DFT (LDA) predicts that the (100) surface of CaMoS2Cl [I-4m2] (5.7 Å film) has a surface energy of 0.7 J/m².
DFT (LDA) predicts that InAl₃AsPSb₂ [Pmm2, orthorhombic] has a computed widest gap near the Fermi level of 0.469 eV and a computed gap between filled and empty levels of 0.469 eV.
rev-vdW-DF2 predicts that SnBiSbTe4 [R3m] has a shear modulus (Hill average) of 21.32 GPa, a Young's modulus (Hill average) of 52.75 GPa, an elastic constant C11 of 69.97 GPa, an elastic constant C12 of 17.10 GPa and an elastic constant C13 of 23.19 GPa.
HSE03 predicts that the (100) surface plane of t-ZrO₂ (film thickness 7.2 Å) (remark: doubtful: the cells may differ in a second way, such as a distortion that only some of them made, so their differences needn't come from the stated change) has a computed smallest direct gap of 4.893 eV. In the lab, ZrO2 (tetragonal, P42/nmc) shows a smallest direct gap of 5.87 eV (film, nanostructure, 5 nm layers in Al2O3 nanolaminate, Al2O3 absorption subtracted, optical transmission and reflection).
HSE06@PBE predicts that the (100) surface plane of perovskite NaSbO₃ (film thickness 11.0 Å) has a computed band gap of 2.5 eV. In experiments on bulk NaSbO3 (ilmenite, R-3), the band gap is 3.6 eV.
DFT-HSE06 predicts that GeScSbTe₄ [R3m, rhombohedral] has a computed band gap of 0.5 eV.
vdW-DF-cx gives the (010) surface plane of ordered RuP₀.₅As₀.₅ [Pmc2₁, orthorhombic] (film thickness 6.5 Å) (remark: doubtful: it includes the strain energy of another functional's geometry) a surface energy of 2.4 J/m².
DFT-r2SCAN gives a (001)-oriented slab of CuAl₅ (slab thickness ca. 13 Å, Miller indices {111} referred to the underlying cubic lattice) a density of states within about 0.2 eV of the Fermi level of 0.345 states/eV per atom.
DFT-PBEsol predicts that a Si(As) center (site 2 of 2) in KNaMg₂As₂ [Pmm2, orthorhombic] (doped at 1 in 8, biaxially strained by -1.5% in the (100) plane) has a lattice constant a of 4.387 Å, a lattice constant b of 4.495 Å, a lattice constant c of 7.353 Å, a mean distance from the doped site to its 4 nearest neighbours of 2.708 Å and a change in volume per atom of 0.196 %.
PBEsol+D3 gives the (100) surface plane of ordered Ga₀.₅Al₀.₅P [P4̄m2, tetragonal] (film thickness 13.6 Å) an electron affinity of 4.6 eV.
rev-vdW-DF2 gives a Cd(In) center in InLiO [P4/mmm, tetragonal] (ε_biaxial = -1.5%, strain plane (001) in the ordered-cell basis, doping level 1/8) (remark: doubtful: it includes the strain energy of another functional's geometry) a substitution energy of 0.4 eV.
SevenNet-l3i5+D3(BJ) (machine-learned potential) gives a C(N) center in Ga₃NP₂ [P3m1, trigonal] (1 of 4 replaced) a substitution energy of 1.4 eV.
DFT-PBE gives the (010) surface plane of NbWSi₄ [Cmmm, orthorhombic] (film thickness 8.0 Å) a mean distance to the nearest neighbour of 2.548 Å, a distance between the film's outermost nuclei of 6.400 Å and a shortest distance between two atoms of 2.533 Å.
DFT-PBE gives the (10-10) surface of InGa2Al3Sb6 [P31m] (6.7 Å film) a surface energy of 0.4 J/m².
DFT-PBEsol gives a Ga(Ge) center in rutile GeO₂ [P4₂/mnm, tetragonal] (1 of 8 replaced) (remark: doubtful: it includes the strain energy of another functional's geometry) a substitution energy of 0.9 eV.
DFT-PBEsol predicts that a neutral Sb interstitial in Al6As4SbP [C222] (24-atom cell) has a computed gap between filled and empty levels of 0.000 eV.